[r2SCAN meta-GGA] KSr3SbO6 (space group C2/c): bulk modulus = 78 GPa
[r2SCAN meta-GGA] BaSrScGaSnO3 (space group Pbcm): volume = 19.3 Å³/atom
[r2SCAN meta-GGA] AgCu2TaSe4 (space group P-42m): volume = 24.7 Å³/atom
[r2SCAN meta-GGA] Cu4In4PTe7 (110) (space group F-43m): surface energy = 0.41 J/m2
[r2SCAN meta-GGA] CaPd2As2 (space group Pccn): volume = 19.0 Å³/atom
[r2SCAN meta-GGA] zinc blende gallium(III) antimonide: electronic permittivity by r2SCAN = 15.73 [experiment: electronic permittivity 14.4 (optical dielectric constant)]
[r²SCAN+U] O1-NiO2 (space group P-3m1): computed least direct gap = 1.85 eV
[r²SCAN+D4] Sb4Te (space group R-3m): volume = 31.8 Å³/atom
[HSE06 hybrid DFT] CdZn3(NH2)2F6 (space group Pmn2_1): computed band gap = 4.69 eV
[r2SCAN meta-GGA] TaGa3 (10-11) (space group P6/mmm): surface energy = 0.98 J/m2
[r2SCAN meta-GGA] Zr6Ni7Sn6 (space group P3m1): shear modulus = 71 GPa, Young's modulus = 180 GPa
[r2SCAN meta-GGA] Ni2PtGa3 (space group P6/mmm): formation energy = -0.50 eV/atom
[HSE06 hybrid DFT] TlGd4Al3Ta2O16 (space group Cc): computed band gap = 4.10 eV
[r2SCAN meta-GGA] Ta2O4(CO3) (space group P2/m): volume = 12.6 Å³/atom
[r2SCAN meta-GGA] Ba11PbBi8W4O36 (space group P1): computed band gap = 2.41 eV
[r2SCAN meta-GGA] PbSbF7 (space group P2_1/c): magnetic moment = 0.00 μB/atom